Computed values

With LAK ΔSCF on r2SCAN geometries, we obtain for a hydroxyl's O at interstitial H (charge -1; with two electrons trapped on metals) in amorphous In-Ga-Zn-O (In:Ga:Zn = 1:4:1) (remark: a learned potential made the glass; some sites may ionize in a larger cell; some sites aren't minima in HSE06; most sites include a lasting rearrangement of the glass; most sites are probably less stable than at charge +1) an O 1s ΔBE spread (1σ over 34 sites) of 0.50 eV.